Calculated properties

| formula | case | functional | remark | C_Q (e²qQ/h) of ¹¹⁵In [MHz] |
|---|---|---|---|---|
| low-density amorphous InGaZnO4 (5.24 g/cm³) | In atom (bonded to 6 O; 3.11 Å from the defect) at interstitial H (charge -1; as H on metal; nearest metals Zn at 1.6 Å, Zn at 1.7 Å, Ga at 3.0 Å, In at 3.1 Å and Zn at 3.1 Å) | HSE06 on r2SCAN geometries | such values missed their lab check, which had only other elements; a learned potential made the glass; usually not the lowest form at this charge; includes a lasting rearrangement of the glass; the sign means little, as η is near 1 | 222 |